We ran DFT-PBEsol on Ca4GeTe5 in I4/mmm and found that its calculated electronic band gap is 1.13 eV. We ran vdW-DF2 on a thin (100)-oriented layer of InAgCa2 (~10 Å slab cut parallel to {110} of the cubic parent structure, with Sr occupying the outermost Ca sites) (remark: doubtful) and found that its DOS within ~0.2 eV of E_F is 0.711 states/eV per atom. We ran PBEsol+DMFT on a thin (001)-oriented layer of Mn4GeS8 (~14 Å thick, indexed on the ordered crystal's axes, outermost S replaced by Te) and found that its maximum dynamically screened moment of a d shell in the paramagnetic state is 1.843 Bohr magnetons, its max. instantaneous d moment is 2.547 Bohr magnetons and its mass enhancement m*/m is 2.715. When Co substituting for Fe (8-fold site) in Fe4VTi3 in #123 (site fraction 1/16) is calculated with PBEsol+DMFT, the maximum dynamically screened moment of a d shell in the paramagnetic state is 0.562 Bohr magnetons and the max. instantaneous d moment is 1.904 Bohr magnetons. When Zn substituting for Cu in orthorhombic CuSrO2 (site fraction 1/8) is calculated with SG4, the DOS within ~0.4 eV of E_F is 0.211 states/eV per atom. When vanadium substituting for Ti in a sheet of Ti2HfTe6 (site fraction 1/8) is calculated with DFT-HSE06 (remark: doubtful: the moment doesn't fit the electron count, so bands are partly filled on this k-mesh), the calculated ε(lowest unoccupied) − ε(highest occupied) is 0.000 eV, the total magnetization of the cell is 2.807 Bohr magnetons and the maximum site-projected spin moment is 2.571 Bohr magnetons. We ran DFT-r2SCAN on Zn2CdSTe2 in #21 and found that its unit-cell parameter a is 4.225 Å, its b-axis length is 7.238 Å and its cell length c is 9.704 Å. When a neutral Pt-on-Zn antisite in PtZn2Al in P63/mmc (32-atom cell, from the pure elements) is calculated with DFT-PBEsol (remark: doubtful), the E_f is -0.52 eV. When a (1 0 1)-oriented ThAsS surface in #129 (3.6 Å thick film) is calculated with PET-OMat-S (machine-learned potential), the surface formation energy is 0.84 J/m2. We ran rev-vdW-DF2 on Lu substituting for Nb in β-Nb2C (site fraction 1/18) (remark: doubtful: it includes the strain energy of another functional's geometry) and found that its ΔE_sub is 0.97 eV. When Ru substituting for Rh in MnRhP in P31m (1 in 9) is calculated with AM05, the DOS within ~0.4 eV of E_F is 0.582 states/eV per atom, the spin polarization near the Fermi level is -41.23 %, the total magnetization of the cell is 28.36 Bohr magnetons and the maximum site-projected spin moment is 3.249 Bohr magnetons. When a (1 1 0)-oriented cubic BAs surface (22.0 Å thick film) is calculated with HSE06@PBE, the calculated lowest direct band-gap energy E_dir is 2.241 eV. Experimentally, bulk BAs (F-43m) has a smallest direct gap of 4.12 eV (298 K, ellipsometry). When NiCo in #62 is calculated with DFT-r2SCAN, the magnetic moment is 1.30 μ_B/atom. As measured, Co0.5Ni0.5 (alloy, fcc, Fm-3m) has a saturation moment per atom of 1.173 μB (298 K). When GaCo2Ta in #225 is calculated with WC, the magnetic moment is 0.49 μ_B/atom. When a (1 0 0)-oriented PbO2 surface in #12 (7.8 Å thick film) is calculated with DFT-r2SCAN, the surface formation energy is 0.75 J/m2. When Cl substituting for F (site 1 of 3) in NiBiF5 in C2/c (1 in 20) is calculated with DFT-PBEsol (remark: not the ground state), the ΔE_sub is 2.03 eV. When CuRh5Y6 in #65 is calculated with DFT (LDA), the DOS within ~0.4 eV of E_F is 0.544 states/eV per atom. We ran DFT-r2SCAN on a (1 0 0)-oriented ordered GaP0.2As0.4Sb0.4 surface in #119 (8.2 Å thick film) and found that its electron affinity (EA) is 4.05 eV. When the (10-11) surface of Mg4Au2Sn in R-3m (11.9 Å film) is calculated with DFT-HSE06, the DOS within ~0.2 eV of E_F is 0.296 states/eV per atom. We ran DFT-PBEsol on SnAu2Ba in #194 and found that its incompressibility is 52 GPa. When N substituting for O (next to 1 Ni and 3 Ti) in NiTi2O5 in Cmcm (1 in 30) is calculated with r²SCAN+rVV10, the total magnetization of the cell is 11 Bohr magnetons and the maximum site-projected spin moment is 1.651 Bohr magnetons. When Zn3Zr2Hf in #123 is calculated with SOGGA, the DOS within ~0.2 eV of E_F is 0.252 states/eV per atom. We ran DFT-PBEsol on a sheet of GeP in R3m (3 layers) (remark: doubtful) and found that its E_vac − E_VBM is 4.99 eV. We ran DFT-PBEsol on Te substituting for Sb in CuCaSb in #194 (site fraction 1/8) and found that its unit-cell parameter a is 4.416 Å, its cell length c is 8.020 Å, its mean distance between the dopant and its 3 nearest neighbours is 2.595 Å and its change in average atomic volume is -0.096 %. When Ag2BeSiSe4 in #82 is calculated with DFT-PBEsol, the calculated widest band gap in the vicinity of the Fermi level is 1.266 eV and the calculated ε(lowest unoccupied) − ε(highest occupied) is 1.266 eV. We ran DFT-PBEsol on Al2SiSe in #122 (remark: doubtful) and found that its relative permittivity ε_r (electronic contribution, averaged over directions) is 10.58 and its long-wavelength refractive index n_∞ averaged over polarisation directions is 3.253. When RuBaO4F in #12 is calculated with WC, the maximum site-projected spin moment is 0.483 Bohr magnetons. When a (11-20)-oriented BaLiP surface in #187 (17.5 Å thick film) is calculated with DFT-PBEsol, the surface formation energy is 0.76 J/m2. When a (1 1 0)-oriented In5Y4Sr surface in #123 (5.3 Å thick film) is calculated with DFT-HSE06, the calculated electronic band gap is 0.00 eV. We ran DFT-r2SCAN on NbRb3S2Te2 in #42 and found that its isotropic shear modulus μ (Hill approximation) is 5.99 GPa, its Young's modulus (Voigt–Reuss–Hill average) is 15.68 GPa, its ν_H is 0.308, its longitudinal wave speed c_L in a polycrystal is 2.467 km s⁻¹, its aggregate shear-wave velocity V_S is 1.300 km s⁻¹ and its elastic Debye temperature θ_D is 127.5 K. We ran DFT-r2SCAN on a neutral vacancy on the B sublattice (site 1 of 3) in YBaB12 in #123 (28-site supercell, all Δμ = 0 relative to the elemental phases) and found that its E_f is 4.36 eV. When Al3MgSrSi in #156 is calculated with WC (remark: doubtful: it includes the strain energy of another functional's geometry), the E_form is -0.19 eV atom⁻¹.